Calculated properties

| compound | case | functional | remark | initial-state chemical shift of the O 1s binding energy from its mean in the defect-free film [eV] | O 1s binding energy shift without final-state effects, relative to the same atom in the absence of the defect [eV] |
|---|---|---|---|---|---|
| amorphous InGaZnO4 of low density (5.53 g/cm³) | O atom (bonded to 1 Ga and 2 Zn; 3.46 Å from the defect) at interstitial H (charge +1; as a hydroxyl; nearest metals Ga at 2.4 Å, Ga at 2.6 Å, Zn at 2.6 Å, Zn at 2.9 Å and Ga at 3.0 Å) | r2SCAN | not checked against measurements; a learned potential made the glass; without the cell's charged background, about 0.2 eV higher per unit of positive charge; with the core hole its sign may differ | -0.60 | 0.24 |